Al2TaTi (space group Cmmm, orthorhombic)
functional: DFT-LDA
calculated band gap: 0.00 eV